First-principles data

Formula; Symmetry; Case; experiment; Method; Remark; Result
Al2In3As5; R3m; (11-20) surface, 4.2 Å slab; -; LDA; doubtful: it includes the strain energy of another functional's geometry; surface energy 0.59 J/m²
Al4RuOs; C2/m; (1 0 0) surface, 12.5 Å slab; -; PBE; -; work function 3.18 eV
InGaNAs; P3m1; (11-20) surface, 3.7 Å film; -; RPBE+D3; -; calculated band gap 1.52 eV
tetragonal rutile stannic oxide; -; (1 0 0) surface, 7.2 Å slab; SnO2 (P42/mnm): band gap 3.5 eV (n-type electrode); RPBE; -; calculated smallest direct gap 1.247 eV
PtCs2Cl5F; I4mm; -; -; PET-MAD-S 1.6 (machine-learned potential); -; volume 29.5 Å³ per atom
CuPt-ordered Ga2AsSb; R3m; -; GaAs0.5Sb0.5 (alloy, F-43m): band gap 0.81 eV; PBE+D3; -; calculated band gap 0.00 eV
MoWSe4; -; two-dimensional structure; -; PW91; -; calculated band gap 1.58 eV
WC-type niobium mononitride; -; (11-20) surface, 10.2 Å slab; NbN (phase not stated): work function 3.92 eV; r²SCAN; -; work function 4.13 eV
AgP2BiSe6; -; neutral P antisite on the Se site (P_{Se}) (3-fold site) in a sheet, simulation box of 30 atoms; -; PBE; -; "height between the outermost atoms 3.910 Å; largest shift of a host atom 0.458 Å"
TiZrLi4O6; C2; -; -; LDA; -; mean electron effective mass 0.99 electron masses
InSc2N3; I4/mmm; (1 1 0) surface, 4.5 Å slab; -; PBEsol; -; ionization potential 4.06 eV
Ni2AsSb; P-6m2; neutral native As interstitial (As_{i}), simulation box of 32 atoms; -; r²SCAN; -; density of states within about 0.4 eV of the Fermi level 0.501 states/eV per atom
SnPbNb6; Pm-3; neutral Nb antisite on the Sn site (Nb_{Sn}), simulation box of 32 atoms; -; PBE; -; density of states within about 0.4 eV of the Fermi level 0.985 states/eV per atom
Bi2TiZr2Mg; Immm; (1 0 0) surface, 6.3 Å slab; -; PBE; doubtful: the cell's symmetry or starting geometry may have kept it from a lower structure; density of states within about 0.2 eV of the Fermi level 1.010 states/eV per atom
VNb4Ta3C2N6; Cm; -; -; MACE-MPA-0 (machine-learned potential); -; "transverse speed of sound in a polycrystal 3.491 km/s; elastic Debye temperature 526.3 K"
WTaS4; P-6m2; vanadium substitutional on Ta, substituted fraction x = 1/4; -; PBE+D3(BJ); -; "density of states within about 0.4 eV of the Fermi level 0.316 states/eV per atom; spin polarisation near the Fermi level -6.87 %; net spin moment of the cell 1.486 μB; largest spin moment on one atom 0.828 μB"